{"formula": "ullmannite-type IrSbSe", "sg": "P213", "xc": "r²SCAN+rVV10", "bulk modulus K [GPa]": 148}
{"formula": "Ag2CdSiS4", "sg": "I-42m", "case": "substitutional Co on the Ag site (CoAg)", "xc": "the study of a defect (r²SCAN, against HSE06's band edges)", "defect formation enthalpy at mid-gap EF under the growth conditions most favourable to the defect [eV]": 0.68}
{"formula": "NiIn36Te17Se18", "sg": "P3m1", "xc": "r²SCAN+rVV10", "average volume per atom [Å3/atom]": 31.9}
{"formula": "Ca2Pt3O8", "sg": "C2/m", "xc": "HSE06", "computed minimum direct energy gap [eV]": 3.28}
{"formula": "La7Ta3W4O30", "sg": "P-1", "xc": "HSE06", "computed energy band gap [eV]": 4.93}
{"formula": "MnFeB3", "sg": "Cmcm", "case": "face: (0 1 0)", "xc": "r²SCAN", "E_surf of the energetically most favourable (010) termination [J m-2]": 2.11, "WF of the (010) termination with the lowest surface energy [eV]": 4.05}
{"formula": "MgCdSi2P4", "sg": "I-4", "xc": "r²SCAN", "theoretical density [g/cm3]": 3.13, "signed distance to the hull of all other phases (positive above) [meV/atom]": -2, "cohesive energy per atom [eV/atom]": 3.62}
{"formula": "Sc2SiTe", "sg": "R-3m", "xc": "PBEsol", "bulk modulus K [GPa]": 74}
{"formula": "Zn16InAl15O16N16", "sg": "Cm", "case": "no spin", "xc": "r²SCANh", "formation energy [eV/atom]": -1.66}
{"formula": "Cu7Si", "sg": "Fm-3m", "xc": "r²SCAN+rVV10", "G [GPa]": 58, "tensile modulus [GPa]": 157}
{"formula": "AgHg2GaS4", "sg": "I-42m", "xc": "HSE06", "net magnetization [Bohr magnetons per atom]": 0.00}
{"formula": "Cu3Si (tricopper silicide)", "sg": "P6_3/mmc", "case": "(0001) face", "xc": "the study of adsorption in HSE06 (starting from r²SCAN's structures)", "ΔE_S* (HSE06) [eV]": -0.686}
{"formula": "AgAl3As2Te2 (10-1)", "sg": "C2", "xc": "r²SCAN", "non-dissociative H2 adsorption energy with the r2SCAN functional [eV]": -0.07}
{"formula": "HgCdTe2", "sg": "P-4m2", "case": "temperature: 300", "xc": "r²SCAN+rVV10", "lattice contribution to the thermal conductivity at 300 K, maximized over direction (Boltzmann equation, r2SCAN functional) [W m⁻¹ K⁻¹]": 0.92, "average LTC at 300 K excluding isotope scattering, from r2SCAN Boltzmann transport calculations [W m⁻¹ K⁻¹]": 0.88, "r2SCAN BTE 4ph share of heat-carrying phonon scattering at T = 300 K [%]": 44.3, "cutoff MFP giving half of the total lattice thermal conductivity at 300 K by the BTE with the r2SCAN meta-GGA [nm]": 10.1, "κ_lat along the a axis at 300 K from the phonon Boltzmann equation in r2SCAN [W m⁻¹ K⁻¹]": 0.92, "b-axis lattice thermal conductivity at 300 K from the Boltzmann transport equation with r2SCAN [W m⁻¹ K⁻¹]": 0.92}
{"formula": "Zr2Nb2C3 (31-1)", "sg": "C2/m", "xc": "PET-MAD", "machine learning force field (MLFF) energy of nondissociative H2O adsorption at MLFF-relaxed geometries [eV]": -0.90}
{"formula": "Lu8CrGe3O20", "sg": "P1", "xc": "r²SCAN", "theoretical density [g/cm3]": 7.69, "signed distance to the hull of all other phases (positive above) [meV/atom]": 31, "cohesive energy per atom [eV/atom]": 6.48}
{"formula": "wurtzite-stannite Cu2MgSiS4", "xc": "derived from HSE06, and from the study of doping limits (r²SCAN+rVV10, against HSE06's band edges)", "energy span from the hole-doping limit to the electron-doping limit [eV]": 0.92}
{"formula": "Cu2GaAlTe4", "sg": "I-4", "xc": "HSE06", "average volume per atom [Å3/atom]": 27.7}
{"formula": "ZnGaAlTe4", "sg": "I-4", "xc": "r²SCAN", "theoretical density [g/cm3]": 5.16, "signed distance to the hull of all other phases (positive above) [meV/atom]": 1, "cohesive energy per atom [eV/atom]": 2.95}
{"formula": "ZrZn (100)", "sg": "Pm-3m", "xc": "r²SCAN", "non-dissociative H2 adsorption energy with the r2SCAN functional [eV]": -0.51}
{"formula": "Th2Zr2N3", "sg": "C2/m", "xc": "r²SCAN", "average volume per atom [Å3/atom]": 17.1}
{"formula": "InAsTe3", "sg": "Cmc2_1", "xc": "r²SCAN+rVV10", "average volume per atom [Å3/atom]": 30.3}
{"formula": "Zn2V4O9", "sg": "P-1", "case": "share: 40", "xc": "HSE06 with 40% exact exchange", "HSE06 band gap with 40% exact exchange [eV]": 2.27}
{"formula": "Sc5GaS4", "sg": "I4/m", "xc": "r²SCAN", "formation energy [eV/atom]": -1.83}
{"formula": "Bi16Sc15MoO48", "sg": "R3", "xc": "r²SCAN", "remark": "the magnetic order is undecided", "net magnetization [Bohr magnetons per atom]": 0.04}
{"formula": "Gd2Mo3O12 (gadolinium molybdate)", "sg": "C2/c", "xc": "r²SCAN+U", "theoretical density [g/cm3]": 5.63, "signed distance to the hull of all other phases (positive above) [meV/atom]": -20, "lab value": "Gd2Mo3O12 (phase not stated): density = 4.6 g/cm³"}
{"formula": "GeAs2Se4", "sg": "R-3m", "case": "substitutional Cr on the As site (CrAs)", "xc": "the study of a defect (r²SCAN+rVV10, against HSE06's band edges)", "defect formation enthalpy at mid-gap EF under the growth conditions most favourable to the defect [eV]": -0.27, "ΔHf of the defect at EF = E_VBM + Eg/2 on its energetically preferred site, in its most favorable growth limit [eV]": -0.27}
{"formula": "Ca24MnRu5O36", "sg": "P-3", "xc": "r²SCAN", "bulk modulus K [GPa]": 121}
{"formula": "PbCd7Zn8Se8S8", "sg": "P1", "xc": "G0W0 with spin-orbit coupling", "computed energy band gap [eV]": 1.72}
{"formula": "Sb(N3)3 (antimony triazide)", "sg": "R-3", "xc": "r²SCAN+rVV10", "bulk modulus K [GPa]": 19}
{"formula": "Sr4Ni", "sg": "Cmcm", "case": "no spin", "xc": "r²SCAN+rVV10", "average volume per atom [Å3/atom]": 43.1}
{"formula": "Hf7VO16", "sg": "Fm-3m", "xc": "r²SCAN", "formation energy [eV/atom]": -3.51}